With DFT-r2SCAN, we obtain for ScNiC2 (P4/nmm) a plasma frequency of 3.94 eV, a root-mean-square Fermi velocity of 3.70 ×10⁵ m/s, a ρλ of 13.3 ×10⁻¹⁶ Ω m², a minimum plasma frequency of 3.92 eV, a largest principal plasma frequency of 3.97 eV and a resistivity scaling figure of merit ρλ for the best axis of 12.2 ×10⁻¹⁶ Ω m². With DFT-r2SCAN, we obtain for Ta6MnAl6 (R-3m) a plasma frequency of 2.21 eV, a root-mean-square Fermi velocity of 2.92 ×10⁵ m/s, a ρλ of 31.5 ×10⁻¹⁶ Ω m², a minimum plasma frequency of 1.77 eV, a largest principal plasma frequency of 2.40 eV and a resistivity scaling figure of merit ρλ for the best axis of 26.9 ×10⁻¹⁶ Ω m². Calculations on SrAg3Ga3 (P21/m) with DFT-r2SCAN yield a plasma frequency of 4.28 eV, a root-mean-square Fermi velocity of 6.29 ×10⁵ m/s, a ρλ of 18.0 ×10⁻¹⁶ Ω m², a minimum plasma frequency of 3.48 eV, a largest principal plasma frequency of 5.13 eV and a resistivity scaling figure of merit ρλ for the best axis of 12.9 ×10⁻¹⁶ Ω m². With DFT-r2SCAN, we obtain for Ta6Nb3Zn (P21/m) a plasma frequency of 3.10 eV, a root-mean-square Fermi velocity of 2.57 ×10⁵ m/s, a ρλ of 14.6 ×10⁻¹⁶ Ω m², a minimum plasma frequency of 2.82 eV, a largest principal plasma frequency of 3.54 eV and a resistivity scaling figure of merit ρλ for the best axis of 12.1 ×10⁻¹⁶ Ω m². Calculations on CrTaO5 (Pnma) with r²SCAN+U yield a plasma frequency of 0.83 eV, a root-mean-square Fermi velocity of 1.62 ×10⁵ m/s, a ρλ of 125 ×10⁻¹⁶ Ω m², a minimum plasma frequency of 0.66 eV, a largest principal plasma frequency of 1.00 eV and a resistivity scaling figure of merit ρλ for the best axis of 85.4 ×10⁻¹⁶ Ω m². Calculations on SrSnGe (P63/mmc) with DFT-r2SCAN yield a plasma frequency of 1.65 eV, a root-mean-square Fermi velocity of 4.83 ×10⁵ m/s, a ρλ of 94.3 ×10⁻¹⁶ Ω m², a minimum plasma frequency of 1.63 eV, a largest principal plasma frequency of 1.68 eV and a resistivity scaling figure of merit ρλ for the best axis of 92.1 ×10⁻¹⁶ Ω m². Calculations on Y2Pd4InGe3 (P-4m2) with DFT-r2SCAN yield a plasma frequency of 4.91 eV, a root-mean-square Fermi velocity of 6.01 ×10⁵ m/s, a ρλ of 12.8 ×10⁻¹⁶ Ω m², a minimum plasma frequency of 4.58 eV, a largest principal plasma frequency of 5.07 eV and a resistivity scaling figure of merit ρλ for the best axis of 11.7 ×10⁻¹⁶ Ω m². With DFT-r2SCAN, we obtain for ErTi2Ga4 (I4/mmm) a plasma frequency of 2.75 eV, a root-mean-square Fermi velocity of 3.15 ×10⁵ m/s, a ρλ of 21.9 ×10⁻¹⁶ Ω m², a minimum plasma frequency of 2.63 eV, a largest principal plasma frequency of 2.98 eV and a resistivity scaling figure of merit ρλ for the best axis of 19.8 ×10⁻¹⁶ Ω m². Calculations on K2Zn3ScF12 (R-3m) with DFT-r2SCAN yield a plasma frequency of 1.30 eV, a root-mean-square Fermi velocity of 2.19 ×10⁵ m/s, a ρλ of 64.6 ×10⁻¹⁶ Ω m², a minimum plasma frequency of 0.10 eV, a largest principal plasma frequency of 1.59 eV and a resistivity scaling figure of merit ρλ for the best axis of 43.2 ×10⁻¹⁶ Ω m². With DFT-r2SCAN, we obtain for La2RhIrGe4 (Amm2) a plasma frequency of 4.53 eV, a root-mean-square Fermi velocity of 6.12 ×10⁵ m/s, a ρλ of 15.3 ×10⁻¹⁶ Ω m², a minimum plasma frequency of 2.29 eV, a largest principal plasma frequency of 5.63 eV and a resistivity scaling figure of merit ρλ for the best axis of 10.1 ×10⁻¹⁶ Ω m². Calculations on Nb2GeB (P63/mmc) with DFT-r2SCAN yield a plasma frequency of 4.71 eV, a root-mean-square Fermi velocity of 5.18 ×10⁵ m/s, a ρλ of 13.6 ×10⁻¹⁶ Ω m², a minimum plasma frequency of 3.27 eV, a largest principal plasma frequency of 6.71 eV and a resistivity scaling figure of merit ρλ for the best axis of 7.51 ×10⁻¹⁶ Ω m². Calculations on Al6Am4PoO12 (I-43m) with DFT-r2SCAN yield a plasma frequency of 0.27 eV, a root-mean-square Fermi velocity of 1.71 ×10⁵ m/s and a spin polarisation of the current of -97 %. Calculations on Ce2ThSi6 (P6/mmm) with DFT-r2SCAN yield a plasma frequency of 3.24 eV, a root-mean-square Fermi velocity of 3.65 ×10⁵ m/s, a ρλ of 19.1 ×10⁻¹⁶ Ω m², a minimum plasma frequency of 2.51 eV, a largest principal plasma frequency of 3.54 eV and a resistivity scaling figure of merit ρλ for the best axis of 16.3 ×10⁻¹⁶ Ω m². With DFT-r2SCAN, we obtain for Co4Pt (I4/m) a plasma frequency of 6.19 eV, a root-mean-square Fermi velocity of 4.39 ×10⁵ m/s, a ρλ of 7.66 ×10⁻¹⁶ Ω m², a minimum plasma frequency of 6.16 eV, a largest principal plasma frequency of 6.27 eV and a resistivity scaling figure of merit ρλ for the best axis of 6.88 ×10⁻¹⁶ Ω m². Calculations on Pt3AgGa2 (P4/mmm) with DFT-r2SCAN yield a plasma frequency of 6.55 eV, a root-mean-square Fermi velocity of 8.79 ×10⁵ m/s, a ρλ of 11.8 ×10⁻¹⁶ Ω m², a minimum plasma frequency of 6.00 eV, a largest principal plasma frequency of 7.54 eV and a resistivity scaling figure of merit ρλ for the best axis of 9.41 ×10⁻¹⁶ Ω m². Calculations on Sr3IrZn (Pmmn) with DFT-r2SCAN yield a plasma frequency of 3.16 eV, a root-mean-square Fermi velocity of 4.62 ×10⁵ m/s, a ρλ of 24.1 ×10⁻¹⁶ Ω m², a minimum plasma frequency of 2.58 eV, a largest principal plasma frequency of 3.85 eV and a resistivity scaling figure of merit ρλ for the best axis of 17.5 ×10⁻¹⁶ Ω m².